DFT results

InS in I4/mmm
functional: r2SCAN+rVV10
calculated density: 5.54 g/cm³
cohesive energy: 3.55 eV per atom
measured: InS (Pnnm): density = 5.18 g/cm³

BiSn2Al in Pmm2, #25
functional: r2SCAN+rVV10
calculated density: 5.84 g/cm³
signed distance to the hull of all other phases (positive above): 69 meV per atom
cohesive energy: 3.24 eV per atom
DOS(EF): 0.04 per eV per atom

MnTeO3 in Pnma
functional: r2SCAN+U
calculated density: 5.83 g/cm³
signed distance to the hull of all other phases (positive above): 38 meV per atom

ScCuO3 in R3c, #161
functional: r2SCAN+U
calculated density: 4.97 g/cm³

V3MnAg2Se2S6 in R3m, #160
functional: r2SCAN+rVV10
calculated density: 4.79 g/cm³
signed distance to the hull of all other phases (positive above): 57 meV per atom
cohesive energy: 4.27 eV per atom
DOS(EF): 0.39 per eV per atom

MoW2O7 in P-1, #2
functional: r2SCAN+U+rVV10
calculated density: 8.16 g/cm³
signed distance to the hull of all other phases (positive above): 43 meV per atom

VLa2Te4 in P2_1/c, #14
functional: r2SCAN+rVV10
calculated density: 6.06 g/cm³
signed distance to the hull of all other phases (positive above): 100 meV per atom
cohesive energy: 4.77 eV per atom

NbTiAg2S4 in P2_1/c, #14
functional: r2SCAN+rVV10
calculated density: 5.34 g/cm³
signed distance to the hull of all other phases (positive above): 17 meV per atom
cohesive energy: 4.82 eV per atom
DOS(EF): 0.16 per eV per atom

Nb2Be2O7 in P-1, #2
functional: DFT (PBEsol)
calculated density: 4.58 g/cm³
signed distance to the hull of all other phases (positive above): 36 meV per atom

HfInAuF6 in P-1, #2, non-spin-polarized
functional: DFT (r2SCAN)
calculated density: 7.49 g/cm³
cohesive energy: 5.01 eV per atom
DOS(EF): 0.033 per eV per atom

MoIn2O5 in P2_1/c, #14
functional: DFT (r2SCAN)
calculated density: 7.03 g/cm³
signed distance to the hull of all other phases (positive above): 56 meV per atom
cohesive energy: 4.97 eV per atom
DOS(EF): 0.07 per eV per atom

MnTa2Mg in P4/mmm, #123
functional: DFT (r2SCAN)
calculated density: 10.41 g/cm³
signed distance to the hull of all other phases (positive above): 79 meV per atom
cohesive energy: 5.20 eV per atom
DOS(EF): 0.49 per eV per atom

Sc3MoN5 in Pnma
functional: DFT (r2SCAN)
calculated density: 4.24 g/cm³
signed distance to the hull of all other phases (positive above): 155 meV per atom
cohesive energy: 6.08 eV per atom

Ni3WP5 in Pmn2_1, #31
functional: r2SCAN+rVV10
calculated density: 7.21 g/cm³
signed distance to the hull of all other phases (positive above): 73 meV per atom
cohesive energy: 4.96 eV per atom
DOS(EF): 0.39 per eV per atom

ordered Mg0.5Hg0.5O in R-3m, #166
functional: r2SCAN+rVV10
calculated density: 8.12 g/cm³
cohesive energy: 3.80 eV per atom

Nb3Si2 in P4/mbm, no spin
functional: DFT (r2SCAN)
calculated density: 7.01 g/cm³
cohesive energy: 6.43 eV per atom
DOS(EF): 0.658 per eV per atom

PtSr5C2S2 in C2/m, #12
functional: DFT (r2SCAN)
calculated density: 4.25 g/cm³
cohesive energy: 4.80 eV per atom
DOS(EF): 0.119 per eV per atom

Ga3TiSi2 in Cmmm, #65
functional: DFT (r2SCAN)
calculated density: 5.13 g/cm³
signed distance to the hull of all other phases (positive above): 54 meV per atom
cohesive energy: 3.98 eV per atom
DOS(EF): 0.27 per eV per atom

Ga2Ge2Te in I4_1/amd, #141
functional: DFT (r2SCAN)
calculated density: 5.30 g/cm³
signed distance to the hull of all other phases (positive above): 21 meV per atom
cohesive energy: 3.32 eV per atom
DOS(EF): 0.00 per eV per atom

VSnMnO6 in Pbcn, #60
functional: r2SCAN+U+rVV10
calculated density: 5.58 g/cm³
signed distance to the hull of all other phases (positive above): 47 meV per atom

BeO in Fm-3m, #225
functional: DFT (r2SCAN)
calculated density: 3.50 g/cm³
signed distance to the hull of all other phases (positive above): 504 meV per atom
cohesive energy: 5.79 eV per atom
measured: BeO (P63mc): density = 3 g/cm³ (fiber), cohesive energy = 1172 kJ/mol (heats of formation)

La2ScSi in I4/mmm
functional: DFT (r2SCAN)
calculated density: 4.90 g/cm³
signed distance to the hull of all other phases (positive above): 26 meV per atom
cohesive energy: 4.64 eV per atom
DOS(EF): 0.85 per eV per atom

Bi6ZnNa in P6/mmm, #191
functional: DFT (r2SCAN)
calculated density: 9.03 g/cm³
signed distance to the hull of all other phases (positive above): 176 meV per atom
cohesive energy: 1.96 eV per atom
DOS(EF): 0.40 per eV per atom

Ni2AgN4F5 in I4/mmm, #139
functional: r2SCAN+rVV10
calculated density: 3.52 g/cm³
signed distance to the hull of all other phases (positive above): 78 meV per atom
cohesive energy: 4.33 eV per atom

AlCdSrF7 in P2_1/c, #14
functional: DFT (r2SCAN)
calculated density: 4.79 g/cm³
signed distance to the hull of all other phases (positive above): 29 meV per atom
cohesive energy: 4.82 eV per atom

Rb2FeAl3 in P4/nmm
functional: DFT (r2SCAN)
calculated density: 2.44 g/cm³
signed distance to the hull of all other phases (positive above): 184 meV per atom
cohesive energy: 2.79 eV per atom
DOS(EF): 0.50 per eV per atom

Ca2Bi2SiO4(PO4)2 in P1
functional: r2SCAN+rVV10
calculated density: 4.87 g/cm³
signed distance to the hull of all other phases (positive above): 108 meV per atom
cohesive energy: 5.47 eV per atom

PtBiO4 in C2, #5
functional: r2SCAN+rVV10
calculated density: 10.03 g/cm³
signed distance to the hull of all other phases (positive above): 76 meV per atom
cohesive energy: 4.27 eV per atom
DOS(EF): 0.22 per eV per atom

Ta3V5Ru16ZnSi7 in I-4m2
functional: DFT (r2SCAN)
calculated density: 10.38 g/cm³
signed distance to the hull of all other phases (positive above): -16 meV per atom
cohesive energy: 6.31 eV per atom
DOS(EF): 0.07 per eV per atom

RuSb2 in Pa-3, #205
functional: r2SCAN+rVV10
calculated density: 8.65 g/cm³
cohesive energy: 4.05 eV per atom
DOS(EF): 0.878 per eV per atom
measured: RuSb2 (loellingite, Pnnm): density = 9.063 g/cm³ (298 K)

InMgSi in Pnma, #62
functional: DFT (r2SCAN)
calculated density: 4.37 g/cm³
signed distance to the hull of all other phases (positive above): 208 meV per atom
cohesive energy: 2.82 eV per atom
DOS(EF): 0.25 per eV per atom

Ru3Se5F2 in P2_1, #4
functional: r2SCAN+rVV10
calculated density: 7.36 g/cm³
signed distance to the hull of all other phases (positive above): 41 meV per atom
cohesive energy: 4.39 eV per atom